First-principles data

[MEAM (force field)] cubic Co1 Ti1 (Pm-3m, no. 221), biaxial ε∥ = -4.5%, (001) plane: energy relative to the unstrained cell = 40.82 meV/atom, mean in-plane stress, positive in tension = -8.047 GPa